Calculated properties

According to PBE+U, K2Mn6O13 [C2/m] has a magnetic moment per atom of 0.86 Bohr magnetons per atom.
According to DFT-LDA, CrPdOSe [Cm] (+1.12% shear strain between [010] and [100]) has a magnetic moment per atom of 0.00 Bohr magnetons per atom.
At the DFT (PBEsol) level, YMn6Sn6 [P6/mmm] (on the lattice of ZrMn6Sn6) shows a magnetic moment per atom of 0.95 Bohr magnetons per atom.
According to DFT (PBEsol), Fe3NiB2 [Fmm2] (+2.4% shear strain between [100] and [010]) has a magnetic moment per atom of 0.97 Bohr magnetons per atom.
According to DFT (PBE), PbSrFeBiO6 [F-43m] (at 9 GPa) (remark: not the ground state) has a magnetic moment per atom of 0.29 Bohr magnetons per atom.
At the DFT-LDA level, NbReS2Se2 [P3m1] shows a magnetic moment per atom of 0.00 Bohr magnetons per atom.
At the DFT (PBE) level, RuIr2Co [C2/m] (-0.8% biaxial strain in the (001) plane) shows a magnetic moment per atom of 0.33 Bohr magnetons per atom.
According to DFT-LDA, VSSe [P3m1] (+2% biaxial strain in the (0001) plane) has a magnetic moment per atom of 0.21 Bohr magnetons per atom.
According to r2SCAN meta-GGA, PtCoIr2O6 [P2/m] has a magnetic moment per atom of 0.01 Bohr magnetons per atom.
At the DFT (PBE) level, Pd11Ni2Ga3Al2 [C2/m] shows a magnetic moment per atom of 0.00 Bohr magnetons per atom.
According to vdW-DF-cx+U, VO2 [Fm-3m] has a magnetic moment per atom of 0.33 Bohr magnetons per atom.
At the PBE+U level, Ag2TlVF7 [Imma] shows a magnetic moment per atom of 0.12 Bohr magnetons per atom.